Simulation summary

transition-state theory on RPBE-D3(0) on r2SCAN+rVV10 geometries run on single CH₄ molecule on freestanding graphene with a pore formed by removing one six-carbon ring and substituting O for the 6 edge atoms (remark: not checked against measurements; rough, by a factor of ten or more; no tunnelling) finished: log10 of the rate of crossing the barrier through the sheet in s⁻¹ (per opening, from the gas at 1 bar, 25 °C) = -11.3, log10 of the rate of crossing the barrier through the sheet in s⁻¹ (per opening, from the gas at 1 bar, 400 °C) = -1.5